crystal	symmetry	system	theory	remark	electron affinity (EA) [eV]
Br3 Cr1	-	two-dimensional structure	HSE06	-	4.3
C3 Cd2 Mg1 N6(010) surface	C2/m	15.5 Å thick	LDA	doubtful: the k-points may have missed a band edge, or a crossing of bands	3.0